Simulation summary

## Ba3SSe2 (P-3m1)
DFT-PBEsol results
remark: without LO-TO splitting
top optical phonon: 204 cm-1